Calculated properties

Formula  Case  Method  Remark  Result
aqueous cleavage of the Si-Ge bond of Si(OH)-Ge at a corner of a ten-atom cage cut from silicon and capped with H, as on a (111) face, with Si elsewhere (a cluster model of SiGe) by HF  explicit solvation by 3 further H2O, 1 mol dm⁻³ etchant, by an associative mechanism  ωB97M-V/C-PCM//B3LYP-D4  this method missed its lab check; rough, as its top isn't a saddle; ωB97M-V's barriers for Ge and SiGe are far above those from measured etch rates  activation free energy at 25 °C (largest rise from the reactants or any earlier minimum) 74.9 kJ/mol; log10 of the Eyring rate constant per bond (s⁻¹) at 25 °C and 1 M etchant -0.3
the aqueous cleavage of the Si-N bond of Si(OSi(OH)3)(OH)2-NHSiH3 (a cluster model of nitride with silica on it) by H3PO4 with H3O⁺  3 further explicit waters, etchant at 1 mol/L, its parts already together, associative path  ωB97M-V/C-PCM//B3LYP-D4  this method missed its lab check; ωB97M-V's Si-N barriers are far below those from measured etch rates  activation free energy at 25 °C (largest rise from the reactants or any earlier minimum) 30.1 kJ/mol; log10 of the Eyring rate constant per bond (s⁻¹) at 25 °C and 1 M preassociated etchant 7.5
the aqueous cleavage of the Hf-O bond of HfF3-OHf(OH)3 (a cluster model of HfO2) by HF2⁻  3 further explicit waters, etchant at 1 mol/L, a path on which the metal first binds the new group  ωB97M-V/C-PCM//B3LYP-D4  this method missed its lab check; the metal has fewer neighbors than in many solids, so may react far more easily than its film; the metal may hold too few waters; ωB97M-V's barriers on metals are below measured ones; forms with a further bridge, which can be much lower, were left out  activation free energy at 25 °C (largest rise from the reactants or any earlier minimum) 57.1 kJ/mol; log10 of the Eyring rate constant per bond (s⁻¹) at 25 °C and 1 M etchant 2.8
Ge–H hydrolysis of GeH3-H (aqueous, NH3-assisted)  3 additional explicit water molecules, 1 M etchant, direct pathway without adduct formation  r2SCAN-D4/SMD//B3LYP-D4  this method missed its lab check; ωB97M-V's barriers for Ge and SiGe are far above those from measured etch rates  activation free energy at 25 °C (largest rise from the reactants or any earlier minimum) 127.7 kJ/mol; log10 of the Eyring rate constant per bond (s⁻¹) at 25 °C and 1 M etchant -9.6
aqueous cleavage of the Ge-H bond of GeH3-H by OH⁻ with N(CH3)4⁺  3 additional explicit water molecules, 1 M preassociated etchant, associative pathway  LC-ωPBE-D3(BJ)/SMD//B3LYP-D4  this method missed its lab check; rough, as its top isn't a saddle; ωB97M-V's barriers for Ge and SiGe are far above those from measured etch rates  activation free energy at 25 °C (largest rise from the reactants or any earlier minimum) 119.6 kJ/mol; log10 of the Eyring rate constant per bond (s⁻¹) at 25 °C and 1 M preassociated etchant -8.2
the aqueous cleavage of the Si-N bond of Si(NH2)3-NH2 (a cluster model of silicon nitride) by HF  4 further explicit waters, etchant at 1 mol/L, associative path  LC-ωPBE-D3(BJ)/SMD//B3LYP-D4  this method missed its lab check; ωB97M-V's Si-N barriers are far below those from measured etch rates  activation free energy at 25 °C (largest rise from the reactants or any earlier minimum) 23.6 kJ/mol; log10 of the Eyring rate constant per bond (s⁻¹) at 25 °C and 1 M etchant 8.7
In(OH)2(H2O)-AsH2 + HO2⁻ reaction in aqueous solution (In–As bond oxidation, InAs cluster model)  3 further explicit waters, etchant at 1 mol/L, a second alternative to the lowest path found, multistep oxidation  r2SCAN-D4/SMD//B3LYP-D4  this method missed its lab check; the metal has fewer neighbors than in many solids, so may react far more easily than its film; the metal may hold too few waters; ωB97M-V's barriers on metals are below measured ones  activation free energy at 25 °C (largest rise from the reactants or any earlier minimum) 69.8 kJ/mol
anionic H2PO4⁻ cleavage of the Sn-O bond of the Sn(CH3)(OH)2-OSn(OH)2CH3 cluster (tin-oxo resist model) in water  plus 3 explicit H2O, etchant conc. 1 M, route beginning with attachment of the incoming group to the metal  PBE0-D3(BJ)/SMD//B3LYP-D4  this method missed its lab check; rough, as its top isn't a saddle; the metal has fewer neighbors than in many solids, so may react far more easily than its film; the metal may hold too few waters; ωB97M-V's barriers on metals are below measured ones; forms with a further bridge, which can be much lower, were left out  activation free energy at 25 °C (largest rise from the reactants or any earlier minimum) 26.1 kJ/mol; log10 of the Eyring rate constant per bond (s⁻¹) at 25 °C and 1 M etchant 8.2
H3O⁺-assisted cleavage of the Ga–N bond by HF in water for the Ga(OH)F(H2O)-NHGa(OH)2(H2O) cluster model of GaN  pathway with the new ligand coordinating to the metal first, 3 additional explicit waters, preformed etchant complex at 1 mol/L  ωB97M-V/C-PCM//B3LYP-D4  this method missed its lab check; the metal has fewer neighbors than in many solids, so may react far more easily than its film; the metal may hold too few waters; ωB97M-V's barriers on metals are below measured ones; forms with a further bridge, which can be much lower, were left out  activation free energy at 25 °C (largest rise from the reactants or any earlier minimum) 81.1 kJ/mol; log10 of the Eyring rate constant per bond (s⁻¹) at 25 °C and 1 M preassociated etchant -1.4
acid hydrolysis of the Si–N bond in the SiCN cluster model SiF3-N(CH3)2 by aqueous H3O⁺  3 additional explicit H₂O, etchant at 1 mol L⁻¹, alternative pathway (associative) rather than the lowest found  ωB97M-V/C-PCM//B3LYP-D4  this method missed its lab check; ωB97M-V's Si-N barriers are far below those from measured etch rates  activation free energy at 25 °C (largest rise from the reactants or any earlier minimum) 63.1 kJ/mol
the aqueous cleavage of the Si-O bond of Si(OH)3-OC(O)CH3 (a cluster model of deposited SiO2) by OH⁻  3 further explicit waters, etchant at 1 mol/L, an alternative to the lowest path found, associative path  ωB97M-V/C-PCM//B3LYP-D4  this method missed its lab check  activation free energy at 25 °C (largest rise from the reactants or any earlier minimum) 54.6 kJ/mol
acid hydrolysis of the Sn–O bond in the SnO2 cluster model Sn(OH)2F-OSn(OH)3 by aqueous H3O⁺  3 additional explicit water molecules, 1 M etchant, hydrolysis  r2SCAN-D4/SMD//B3LYP-D4  this method missed its lab check; the metal has fewer neighbors than in many solids, so may react far more easily than its film; the metal may hold too few waters; ωB97M-V's barriers on metals are below measured ones; forms with a further bridge, which can be much lower, were left out  activation free energy at 25 °C (largest rise from the reactants or any earlier minimum) 50.2 kJ/mol; log10 of the Eyring rate constant per bond (s⁻¹) at 25 °C and 1 M etchant 4.0
Si-C scission of SiF3-CH2OH by undissociated HF in water, modelling a low-k film before or after plasma exposure  3 additional explicit H₂O, etchant at 1 mol L⁻¹, alternative pathway (associative) rather than the lowest found  LC-ωPBE-D3(BJ)/SMD//B3LYP-D4  this method missed its lab check  activation free energy at 25 °C (largest rise from the reactants or any earlier minimum) 127.1 kJ/mol
the aqueous oxidation of the Si-Si bond of Si(SiH3)2F-SiH3 (a cluster model of silicon) by peracetic acid with HF  3 further explicit waters, etchant at 1 mol/L, its parts already together, multistep oxidation  ωB97M-V/SMD//B3LYP-D4  this method missed its lab check  activation free energy at 25 °C (largest rise from the reactants or any earlier minimum) 83.7 kJ/mol; log10 of the Eyring rate constant per bond (s⁻¹) at 25 °C and 1 M preassociated etchant -1.9
reaction SiH2(SiH3)-SiH3 + F⁻ (Si-Si cleavage, aqueous, Si cluster model)  6 additional explicit H₂O, etchant at 1 mol L⁻¹, alternative pathway (associative) rather than the lowest found  r2SCAN-D4/SMD//B3LYP-D4  this method missed its lab check; rough, as a constrained structure stands in for a saddle  activation free energy at 25 °C (largest rise from the reactants or any earlier minimum) 102.1 kJ/mol
acid hydrolysis of the Si–O bond in the SiO2 cluster model Si(OSiH3)2F-OSiH3 by aqueous H3O⁺  3 additional explicit H₂O, etchant at 1 mol L⁻¹, alternative pathway (associative) rather than the lowest found  DLPNO-CCSD(T)/CBS//B3LYP-D4 plus ωB97M-V/SMD solvation  this method missed its lab check; probably too high, as the hydronium must stay beside the bond  activation free energy at 25 °C (largest rise from the reactants or any earlier minimum) 103.6 kJ/mol
Si-N bond breaking by H2O (aqueous, Si3N4 cluster model SiF3-N(SiH3)2)  2 additional explicit water molecules, pure water, associative pathway, not the lowest one found  LC-ωPBE-D3(BJ)/SMD//B3LYP-D4  this method missed its lab check; ωB97M-V's Si-N barriers are far below those from measured etch rates  activation free energy at 25 °C (largest rise from the reactants or any earlier minimum) 47.8 kJ/mol
the aqueous cleavage of the Ge-O bond of Ge(GeH3)2(OH)-OGeH3 (a cluster model of germanium's native oxide) by acid hydrolysis with H3O⁺  3 further explicit waters, etchant at 1 mol/L, associative path  LC-ωPBE-D3(BJ)/SMD//B3LYP-D4  this method missed its lab check  activation free energy at 25 °C (largest rise from the reactants or any earlier minimum) 36.3 kJ/mol; log10 of the Eyring rate constant per bond (s⁻¹) at 25 °C and 1 M etchant 6.4
Si–N bond cleavage in the silicon nitride cluster model Si(NHSiH3)2(NH2)-NH2 by F⁻ with NH4⁺ in aqueous solution  3 additional explicit water molecules, 1 M preassociated etchant, associative pathway  ωB97M-V/C-PCM//B3LYP-D4  this method missed its lab check; ωB97M-V's Si-N barriers are far below those from measured etch rates  activation free energy at 25 °C (largest rise from the reactants or any earlier minimum) 53.4 kJ/mol; log10 of the Eyring rate constant per bond (s⁻¹) at 25 °C and 1 M preassociated etchant 3.4
aqueous cleavage of the Si-O bond of Si(OH)2-O in the ring Si(OH)2O(SiH2O)3 (a cluster model of SiO2) by OH⁻ with N(CH3)4⁺  3 additional explicit water molecules, 1 M preassociated etchant, associative pathway  r2SCAN-D4/SMD//B3LYP-D4  this method missed its lab check  activation free energy at 25 °C (largest rise from the reactants or any earlier minimum) 52.7 kJ/mol; log10 of the Eyring rate constant per bond (s⁻¹) at 25 °C and 1 M preassociated etchant 3.6
the aqueous oxidation of the Ge-H bond of Ge(SiH3)2(OH)-H (a cluster model of SiGe) by H2O2  3 further explicit waters, etchant at 1 mol/L, an alternative to the lowest path found, one-step oxidation  ωB97M-V/C-PCM//B3LYP-D4  this method missed its lab check; probably too high, as this functional overestimates saddles with a long O-O bond; ωB97M-V's barriers for Ge and SiGe are far above those from measured etch rates  activation free energy at 25 °C (largest rise from the reactants or any earlier minimum) 155.7 kJ/mol
the aqueous cleavage of the Si-Br bond of Si(SiH3)3-Br (a cluster model of silicon after a halogen's etch) by acid hydrolysis with H3O⁺  6 further explicit waters, etchant at 1 mol/L, associative path  r2SCAN-D4/SMD//B3LYP-D4  this method missed its lab check; probably too high, as the hydronium must stay beside the bond  activation free energy at 25 °C (largest rise from the reactants or any earlier minimum) 36.9 kJ/mol; log10 of the Eyring rate constant per bond (s⁻¹) at 25 °C and 1 M etchant 6.3
oxidation of the Ge–Si bond in Ge(OH)3-SiH3 (a cluster model of SiGe) by aqueous H2O2 in the presence of HF  multi-step oxidation pathway, 3 extra explicit waters, 1 mol L⁻¹ pre-associated etchant  PBE0-D3(BJ)/SMD//B3LYP-D4  this method missed its lab check; ωB97M-V's barriers for Ge and SiGe are far above those from measured etch rates  activation free energy at 25 °C (largest rise from the reactants or any earlier minimum) 68.4 kJ/mol; log10 of the Eyring rate constant per bond (s⁻¹) at 25 °C and 1 M preassociated etchant 0.8
H3PO4-facilitated water attack on cluster-modeled SiCN (SiF3-NHCH3) with Si-N bond rupture in an aqueous medium  explicit solvation by 3 further H2O, 1 mol dm⁻³ etchant, by an associative mechanism  ωB97M-V/SMD//B3LYP-D4  this method missed its lab check; ωB97M-V's Si-N barriers are far below those from measured etch rates  activation free energy at 25 °C (largest rise from the reactants or any earlier minimum) 61.8 kJ/mol; log10 of the Eyring rate constant per bond (s⁻¹) at 25 °C and 1 M etchant 2.0